DFT results

[r2SCAN, with a whole hole] barite (BaSO₄), element: O, hole: whole: O K-edge E0 (first inflection, FCH) = 535.1 eV, O K-edge first-peak energy with a full core hole = 537.0 eV, full-core-hole (FCH) O 1s photoabsorption cross section at the lowest-energy peak = 1.999 Mb, O K-edge XAS energy at maximum intensity, E_max (FCH) = 537.0 eV
[r²SCAN] rocksalt KF: K0 = 35 GPa [experiment: bulk modulus = 31.8 GPa (cubic, single crystal, 295 K, derived from single-crystal elastic constants)]